First-principles data

Formula & Space group & Case & Theory & Remark & Result \\
\hline
PtGe on CdSe(0001) & - & - & r2SCAN with HSE06 band edges & this method failed a lab check: a barrier's change between two contacts on one III–V crystal; this method failed a lab check: a barrier's change between two nitrides or other such compounds on Si or Ge & barrier height Φ$_{Bn}$ 0.298 eV; barrier height Φ$_{Bp}$ 1.12 eV \\
CdSnP$_{2}$ chalcopyrite & - & - & DFT-HSE06 & - & valence-band N$_{v}$*K* at the HSE06 level 1.0; smallest principal hole effective mass (HSE06) 0.34 m_0; m$_{h}$* in the heaviest direction (HSE06) 0.51 m_0; smallest HSE06-calculated vertical energy distance from the hole band to the next band near the VB edge 0.06 eV; assured HSE06 complexity factor for holes 1.0; assured hole density-of-states effective mass (HSE06) 0.43 m_0 \\
P-3m1 Ta2C(01-11) on I4/mmm Bi2O2Te(103) & - & - & r2SCAN+rVV10 & this method failed a lab check: work of separation & interface separation energy 2.23 J m⁻² \\
monoclinic In$_{2}$Si$_{2}$O$_{7}$ & P2$_{1}$/c & - & G₀W₀@r2SCAN & - & bandgap calculated with G0W0 5.73 eV \\
MgS/In$_{0.125}$Ga$_{0.875}$As$_{0.75}$P$_{0.25}$ interface on Ge(110) & - & - & HSE06 + SOC & - & valence band step from In$_{0.125}$Ga$_{0.875}$As$_{0.75}$P$_{0.25}$ to MgS -2.60 eV; calculated bandgap of MgS 4.53 eV; calculated bandgap of In$_{0.125}$Ga$_{0.875}$As$_{0.75}$P$_{0.25}$ 1.38 eV \\
HoRh(110) (Pm-3m) on a Mg$_{2}$GeO$_{4}$(110) (Fd-3m) substrate & - & - & r2SCAN+rVV10 & this method failed a lab check: work of separation & interface separation energy 2.81 J m⁻² \\
monolayer Sb2Te3 on Ti2CCl2 & - & - & r2SCAN+rVV10 with HSE06 band edges & this method failed a lab check: a barrier's change between two contacts, against spectra & barrier height Φ$_{Bn}$ 0.261 eV; barrier height Φ$_{Bp}$ 0.473 eV \\
tetragonal Pd$_{6}$As & P4/mmm & - & DFT-r2SCAN & - & cell volume per atom 15.6 Å³/atom \\
Hg$_{0.375}$Mg$_{0.625}$S$_{0.8125}$Se$_{0.1875}$/CdS$_{1-x}$Se$_{x}$ (x = 0.25) interface on InP(110) & - & - & HSE06 + SOC & - & conduction band step from Hg$_{0.375}$Mg$_{0.625}$S$_{0.8125}$Se$_{0.1875}$ to CdS$_{0.75}$Se$_{0.25}$ -0.0828 eV; valence band step from CdS$_{0.75}$Se$_{0.25}$ to Hg$_{0.375}$Mg$_{0.625}$S$_{0.8125}$Se$_{0.1875}$ -0.120 eV; calculated bandgap of Hg$_{0.375}$Mg$_{0.625}$S$_{0.8125}$Se$_{0.1875}$ 2.06 eV; calculated bandgap of CdS$_{0.75}$Se$_{0.25}$ 1.86 eV \\
SnO$_{2}$(110) (P4$_{2}$/mnm) covered by HoAuSn(100) (F-43m), lattice match 3 & - & - & r2SCAN+rVV10 with HSE06 band edges & 4f levels left out & valence band step from SnO$_{2}$ to HoAuSn 3.46 eV; conduction band step from SnO$_{2}$ to HoAuSn 0.647 eV \\
NaInS$_{2}$(10-11) (R-3m) covered by Y$_{2}$O$_{3}$(110) (Ia-3) & - & - & r2SCAN+rVV10 with HSE06 band edges & - & valence band step from NaInS$_{2}$ to Y$_{2}$O$_{3}$ -0.432 eV; conduction band step from NaInS$_{2}$ to Y$_{2}$O$_{3}$ 2.44 eV \\
CdZnTe$_{2}$(100) (P-4m2) [zincblende (110)] covered by Ba$_{2}$ZnAs$_{2}$(010) (Ibam) & - & - & r2SCAN+rVV10 with HSE06 band edges & - & valence band step from CdZnTe$_{2}$ to Ba$_{2}$ZnAs$_{2}$ 0.632 eV; conduction band step from CdZnTe$_{2}$ to Ba$_{2}$ZnAs$_{2}$ 0.219 eV \\
monoclinic Sc$_{8}$ZrN$_{6}$ & C2/m & partner: Cu(111) & DFT-r2SCAN & - & W$_{adh}$ with Cu(111) (DFT, r²SCAN) 2.35 J m⁻²; r2SCAN wetting ratio with Cu(111) 0.75; interfacial energy with Cu(111) (r2SCAN) 0.90 J m⁻² \\
BiPO$_{4}$(0001) (P3$_{1}$21) on a Si(111) (Fd-3m) substrate & - & - & r2SCAN+rVV10 & - & shortest interfacial contact distance 1.71 angstrom \\
calcium-ferrite-type CaGa2O4 & Pnma & (001) surface & DFT-r2SCAN & - & γ$_{surf}$ 1.31 J m⁻² \\
Ti$_{0.7}$Sr$_{0.3}$O$_{1.7}$/4H-SiC interface & - & - & DFT-r2SCAN & a learned potential made the glass & density of the dielectric 3.71 g/cm3; high-frequency dielectric constant of the insulator 3.97 \\